DFT results

We ran r2SCAN+rVV10 with HSE06 band edges on the NbPd3(101) [I4/mmm]/tantalum oxynitride (100) [P21/c] interface (remark: this method failed a lab check: a barrier's change between two metals on one substrate) and found that its electron barrier is 0.292 eV and its hole barrier is 2.79 eV. We ran r2SCAN+rVV10 with HSE06 band edges on the tungsten trioxide (010) (monoclinic tungsten trioxide type)/nickel(001) interface and found that its electron barrier is 0.00942 eV.